Computed values

Zn2Ge2As3P (C2, #5) by BLYP → energy of mixing from ZnGeAs2 and ZnGeP2 in the I-42d structure 4.042 meV/atom